{"compound": "Ru-Al compound Ru2Al3", "space_group": "I4/mmm, tetragonal", "system": "substitutional W on the Ru site, 1 in 10", "method": "DFT-HSE06", "density of states within about 0.4 eV of the Fermi energy [states/eV per atom]": 0.204}
{"compound": "copper (Cu)", "space_group": "Fm-3m, cubic", "method": "DFT-HSE06", "density of states within about 0.4 eV of the Fermi energy [states/eV per atom]": 0.216}
{"compound": "Ca-Al-Sn compound Ca4AlSn3", "space_group": "C2/c, monoclinic", "method": "vdW-DF2", "density of states within about 0.4 eV of the Fermi energy [states/eV per atom]": 0.264}
{"compound": "scandium rhodium phosphide (ScRh6P4)", "space_group": "P-6, hexagonal", "system": "substitutional Pt on the Rh site (11-fold site), 1 in 18", "method": "optPBE-vdW", "density of states within about 0.4 eV of the Fermi energy [states/eV per atom]": 0.454}